* AgCd2AlO4 (space group I-42m): DD-r²SCANH with spin-orbit coupling calculated bandgap 2.0 eV
* Zn8Ta7O24(AsO4) (space group Cm): r²SCANh calculated bandgap 5.0 eV
* Ca3Fe4V6O24 (space group P-1): r2SCAN meta-GGA calculated bandgap 2.0 eV
* Rb2LiTbCl6 (space group Fm-3m): r²SCAN+rVV10 (remark: 4f levels left out) calculated bandgap 5.5 eV